DFT results

- ClITl$_2$ (Amm2): LDA harmonic average of the effective mass of holes over crystal directions 0.295 mₑ
- HfZrN2Br2, sheet, +1.5% uniaxial strain in its plane, at right angles to a shortest lattice vector: r2SCAN harmonic average of the effective mass of holes over crystal directions 1.635 mₑ
- Sc3GaAl2N6 (Amm2), +2.4% biaxial strain in the (100) plane: PBEsol harmonic average of the effective mass of holes over crystal directions 0.417 mₑ, strain energy 13.47 meV atom⁻¹, ⟨σ$_∥$⟩ (tension positive) 7.462 GPa
- Sr3AsSb (Pm-3m), at 1.5 GPa: PBEsol (remark: doubtful: the gap is so narrow that the bands may be inverted) harmonic average of the effective mass of holes over crystal directions 0.071 mₑ
- Mg$_2$O$_6$SnTi (Pmm2): r2SCAN (remark: doubtful) harmonic average of the effective mass of holes over crystal directions 1.903 mₑ
- tin(IV) oxide (SnO$_2$) (P6$_2$22): TPSS (remark: doubtful) harmonic average of the effective mass of holes over crystal directions 6.641 mₑ
- Ga$_8$SSe$_5$Te$_2$ (P3m1): PBE+D3(BJ) harmonic average of the effective mass of holes over crystal directions 0.275 mₑ
- KLaO$_6$Ti$_2$ (Amm2): PBEsol (remark: doubtful) harmonic average of the effective mass of holes over crystal directions 1.432 mₑ